| compound | symmetry | system | functional | remark | result | experiment |
|---|---|---|---|---|---|---|
| Fe13Co3 | P4/mmm, no. 123 | point defect V_Fe^0 (site 1 of 4), 32-atom simulation cell | BEEF-vdW | doubtful | total magnetization of the cell 73.68 μB | - |
| MgZnO2 | C222, no. 21 | point defect V_Zn^0 (site 1 of 2), 24-atom simulation cell | DFT-LDA | - | total magnetization of the cell 2 μB; maximum spin magnetic moment on a single atom 0.496 μB | - |
| AlN | F-43m, no. 216 | point defect Cr_Al, 1 out of 27 | N12 | - | total magnetization of the cell 3.001 μB; maximum spin magnetic moment on a single atom 2.398 μB | - |
| SrCuSeF | P4/nmm, no. 129 | (100) surface plane, t_film = 6.0 Å | N12-SX | doubtful: it includes the strain energy of another functional's geometry | surface energy γ 0.63 J m-2 | - |
| WCr2 | - | (001) film, about 13 Å thick | MS1 | doubtful | magnetic moment per atom 0.48 μB/atom | - |
| CoNiCu2 | R3m | - | PBEsol+DMFT | - | computed bandgap energy 0.00 eV | - |
| SrAu2SnSe4 | I222 | (010) surface, 15.8 Å film | PET-MAD-S 1.6 (machine-learned potential) | - | surface energy γ 0.27 J m-2 | - |
| Ba2PtPdGa6 | R-3m, no. 166 | (11-20) surface plane, t_film = 9.8 Å | r²SCAN | doubtful: the cells may differ in a second way, such as a distortion that only some of them made, so their differences needn't come from the stated change | work function φ 3.83 eV | - |
| ScTa3Nb5 | Imm2, no. 44 | - | DFT-LDA | doubtful: it includes the strain energy of another functional's geometry | mixing enthalpy with respect to I4/mmm ScNb8 and I4/mmm ScTa8 0.736 meV per atom | - |
| ThCd2 | P6/mmm, no. 191 | (11-20) surface plane, t_film = 5.0 Å | HISS | doubtful: it includes the strain energy of another functional's geometry | surface energy γ 1.00 J m-2 | - |
| Ga6NP3As2 | Pm | neutral P-on-As antisite (site 2 of 2), 24-atom cell | HSE | - | computed largest spacing between adjacent energy levels near the Fermi level 0.255 eV; computed HOMO-LUMO gap 0.255 eV | - |
| ScNi2P2 | I4/mmm, no. 139 | (100) surface plane, t_film = 7.4 Å | r²SCAN | - | work function φ 4.27 eV | - |
| Cd3HgS3Se | Amm2, no. 38 | point defect Cd_Hg^0, 32-site supercell, all Δμ = 0 relative to the elemental phases | MS0 | doubtful: it includes the strain energy of another functional's geometry | ΔE_f -1.05 eV | - |
| Sr2IrZn | R3m, no. 160 | (11-20) surface plane, t_film = 10.8 Å | r2SCAN+SOC | - | electronic DOS in a window of about ±0.2 eV centered on the Fermi energy 0.631 states/eV per atom | - |
| NbWMo | - | (110)-cut slab, t_film ≈ 8 Å, surface ∥ parent {10-10}_hex, Al replacing the outermost W | HSE | - | computed bandgap energy 0.00 eV | - |
| HgZn3STe3 | P3m1, no. 156 | - | SevenNet-0 (machine-learned potential) | - | incompressibility 42 GPa | - |
| TiTa8 | I4/mmm | (100) surface, 14.7 Å film | r2SCAN+SOC | - | electronic DOS in a window of about ±0.2 eV centered on the Fermi energy 1.127 states/eV per atom | - |
| Sr4Zn3Si | Pmm2 | Ga substituting for Zn (site 1 of 3), 1 in 12 | HSE | - | substitution energy E_sub -0.53 eV | - |
| Pt3Sn2 | Cmcm, no. 63 | point defect H_i^0, 30-atom supercell, Pt-rich conditions | optB88-vdW | doubtful: it includes the strain energy of another functional's geometry | ΔE_f 0.60 eV | - |
| MgAl2O4 spinel | Fd-3m, no. 227 | point defect Mo_Al, 1 out of 16 | r2SCAN+rVV10 | - | total magnetization of the cell 3 μB | - |
| Au2Ni3Sn2 | R-3m | (0001) surface, 13.5 Å film | GGA-PBEsol | - | work function φ 4.80 eV | - |
| ScAlCl6 | R3, no. 146 | two-dimensional crystal, 1 ML | r²SCAN | - | conduction band minimum below the vacuum level 4.01 eV | - |
| Ba2IrZnO6 | Fm-3m, no. 225 | - | BEEF-vdW | not the ground state | computed HOMO-LUMO gap 0.044 eV | - |
| rock-salt NaCl | Fm-3m | (001) surface, 14.0 Å film | PBEsol+D3(BJ) | - | surface energy γ 0.36 J m-2 | surface energy 0.3 J/m² ((001) face, extrapolated to 0 K, cleavage or contact angle) |
| Ca2PdCuP2 | P-6m2, no. 187 | point defect V_Ca^0, 24-site supercell, all Δμ = 0 relative to the elemental phases | GGA-PBEsol | doubtful | ΔE_f 4.17 eV | - |
| Hg6SSe5 | C2, no. 5 | point defect I_Se (site 2 of 3), 1 out of 15 | DFT-LDA | doubtful: it includes the strain energy of another functional's geometry | substitution energy E_sub 0.06 eV | - |
| CdHg4Se4Te | I-4m2, no. 119 | - | r²SCAN | - | cell parameter a 4.435 Å; c-axis lattice parameter 31.08 Å; ρ 7.381 g/cm3; average nearest-neighbor distance 2.694 Å; Se–neighbour distance averaged over the 4 closest atoms 2.682 Å | - |
| α-TiCr2 | - | point defect Ga_Ti, 1 out of 8 | r²SCAN | - | cell parameter a 6.807 Å; average distance from the dopant site to its 16 nearest neighbors 2.849 Å; volume change per atom -0.731 % | - |
| HfNb5C4 | C2/m, no. 12 | (100) surface plane, t_film = 13.2 Å | HSEsol | doubtful: it includes the strain energy of another functional's geometry | surface energy γ 2.53 J m-2 | - |
| MgCu2SiS3Se | Cm, no. 8 | point defect Br_S (site 2 of 2), 1 out of 12 | r²SCAN | - | substitution energy E_sub 1.74 eV | - |
| PuOsB4 | Cmmm, no. 65 | (010) surface plane, t_film = 4.7 Å | GGA-PBEsol | not the ground state | work function φ 3.26 eV | - |
| CdSe | Pmmn, no. 59 | (100) surface plane, t_film = 8.6 Å | MACE-MPA-0 (machine-learned potential) | - | surface energy γ 0.23 J m-2 | - |